Simulation summary

ordered SrSe0.8Te0.2 (Immm) / GGA-PBEsol / cell volume per atom: 31.0 Å³/atom
Ti2VSi2Ge (Cmmm) / N12 / cell volume per atom: 14.0 Å³/atom
inverse Heusler Mn2RuSn (F-43m) / HSE / cell volume per atom: 16.0 Å³/atom
SrAgPt2Sn (I-4m2) / optB88-vdW / cell volume per atom: 22.5 Å³/atom
YPtP (P-6m2) / GGA-PBEsol / cell volume per atom: 18.5 Å³/atom
Ti3C2 (R-3c) / r²SCAN / cell volume per atom: 12.0 Å³/atom
ordered Sn0.6Ge0.4 (Imm2), at 0.5 GPa / GFN1-xTB (tight binding) / cell volume per atom: 29.2 Å³/atom
ordered In0.4Al0.6P0.8Sb0.2 (R3m), -1% biaxial strain in the (11-20) plane / r²SCAN / cell volume per atom: 23.9 Å³/atom
AcF2I (P-3m1) / r2SCAN+rVV10 / cell volume per atom: 24.0 Å³/atom
AuSiAs (R3m), +3% uniaxial strain along [11-20] / PET-OMAD-S (machine-learned potential) / cell volume per atom: 22.6 Å³/atom
NbWTi2C4 (R3m) / HSE / cell volume per atom: 10.3 Å³/atom
Be2CuAlS4 (I-42m) / r²SCAN / cell volume per atom: 16.3 Å³/atom